Simulation summary

Sn3Pb3Si2 (P3m1)
functional: optB88-vdW
formation energy: 0.30 eV per atom

LaYPS (#160)
functional: HSE06 hybrid DFT
average DOS within approximately ±0.2 eV of the Fermi level: 0.299 states/eV per atom
average Fermi velocity: 7.623 10⁵ m/s